## rhombohedral ordered Sn₀.₃₇₅Ge₀.₁₂₅Si₀.₅C in R3m, no. 160
DFT-PBEsol results
calculated bandgap: 0.85 eV

## monoclinic CdO₆Y₂Zr in P2₁/c, no. 14
HSE06@PBE results
calculated bandgap: 3.45 eV

## monoclinic ordered Si₀.₇₅Ge₀.₂₅O₂ in C2/m, no. 12
DFT-PBEsol results
calculated bandgap: 3.94 eV

## WC-type tantalum carbide
DFT-PBE results
calculated bandgap: 0.00 eV